Computed values

Ti2SSe2Te in P3m1 was studied in rVV10, where its bulk modulus B equals 36 GPa.
Ba3Ti2Se6 in I4/mmm was studied in MACE-MPA-0 (machine-learned potential), where its bulk modulus B equals 39 GPa.
Within PET-MAD-S 1.6 (machine-learned potential), PbGe2Si5 in Cm is found to have a bulk modulus B of 71 GPa.
Within PET-MAD-S 1.6 (machine-learned potential), ordered In0.8Ga0.2P in R3m is found to have a bulk modulus B of 67 GPa.
Within DFT (PBEsol), Hf3NbC2N2 in P4/mmm is found to have a bulk modulus B of 281 GPa.
Mg2PbI6 in C2/m was studied in rVV10, where its bulk modulus B equals 18 GPa.
Within DFT (PBEsol), TiNiIn5 in P4/mmm is found to have a bulk modulus B of 85 GPa.
Within MACE-MPA-0 (machine-learned potential), TiCu4Al in Cmmm is found to have a bulk modulus B of 149 GPa.
Within DFT (PBEsol), Pd5Tl in Cmmm is found to have a bulk modulus B of 177 GPa.
Within PET-OMat-S+D3(BJ) (machine-learned potential), CaMg2NSb in P4/mmm is found to have a bulk modulus B of 76 GPa.
BeGeP2 in I-42d was studied in DFT (PBEsol), where its bulk modulus B equals 90 GPa.
Within DFT (PBEsol), LaLuIr4B4N2 in Cmmm is found to have a bulk modulus B of 251 GPa.
Within DFT (PBEsol), MgWSe4 in P2/c is found to have a bulk modulus B of 57 GPa.
Within rVV10, MoZrSnSe6 in R3 is found to have a bulk modulus B of 31 GPa.
Within hybrid DFT (HSE06), Na2MoO2Te2 in C2/c is found to have a bulk modulus B of 12 GPa.
Ir4Cu3 in R3 was studied in hybrid DFT (HSE06), where its bulk modulus B equals 262 GPa.
Within MACE-MPA-0 (machine-learned potential), MgMn3SeSTe2 in Pm (remark: not the ground state) is found to have a bulk modulus B of 44 GPa.
Within DFT (PBEsol), Cs2KLa3Te5Se in P1 is found to have a bulk modulus B of 27 GPa.
Within DFT (PBEsol), K4H2SeSI2 in Pm is found to have a bulk modulus B of 13 GPa.
Ca2PCl in R-3m was studied in PET-OMAD-S (machine-learned potential), where its bulk modulus B equals 37 GPa.
Within HSE12s, NiCuSn4 in P4/mmm is found to have a bulk modulus B of 78 GPa.
Within DFT (PBEsol), Mg2HfRh4In in P4/mmm is found to have a bulk modulus B of 164 GPa.
Within DFT (PBEsol), LaScO3 in P-6m2 is found to have a bulk modulus B of 117 GPa.
Within DFT (PBEsol), Rb2LaYO4 in P2/m is found to have a bulk modulus B of 79 GPa.